Computed values

compound & space group & system & functional & computed bandgap [eV] & measured \\
\hline
ordered AlP$_{0.5}$As$_{0.5}$ & P3m1 & - & PBEsol & 1.60 & - \\
InGaYN$_3$ & Cm & - & GW (G₀W₀@PBE) & 2.59 & - \\
HfSnO4 & Cmmm & +1.2% uniaxial strain along [001] & GW (G₀W₀@PBE) & 3.93 & - \\
BaSrTi$_2$O$_6$ (BST50) & Pm & ε$_{biax}$ = +1.6% in the (100) plane & PBEsol & 1.82 & Ba0.5Sr0.5TiO3 (alloy, Pm-3m): optical gap = 3.96 eV (film) \\
Pb4S2SeTe & Pm & +0.75% biaxial strain in the (100) plane & PBE0@PBE & 1.11 & - \\
AlSc$_2$YN$_4$ & Cmme & - & vdW-DF-cx & 0.30 & - \\
Sn$_2$GeSiO$_8$ & Cmm2 & - & PBEsol & 1.43 & - \\
gamma-Ni$_3$Mo & - & under +1.5% shear between [010] and [001] & PBEsol & 0.00 & - \\